Rb2CuBr3Cl [Immm] by r²SCAN+rVV10 => nearest neighbours (Cu–Cl) 2.48 Å, nearest neighbours (Cu–Br) 2.55 Å, nearest neighbours (Rb–Br) 3.38 Å
Cs3YF6 [I4/mmm] by r2SCAN => mean electron effective mass 0.52 m_e